Simulation summary

When tetrakis(ethylmethylamido)hafnium adsorbed on TiN(111) slab with F adatoms filling all the positions that would continue the N sublattice (slab cell with a surface area of 0.93 nm²) is calculated with optB88-vdW//r2SCAN+rVV10 (remark: not checked against measurements; crowded by its periodic images), the adsorption energy for molecular (undissociated) adsorption, negative if favorable is -1.29 eV. We ran HSE06-D3(BJ)//r2SCAN+rVV10 on GaCl3 adsorbed on amorphous HfO₂ surface bearing 6.7 OH groups per nm² (slab cell with a surface area of 1.19 nm²) (remark: not checked against measurements; includes a surface proton's move; one patch of a glass that a learned potential made) and found that its adsorption energy for molecular (undissociated) adsorption, negative if favorable is -2.53 eV.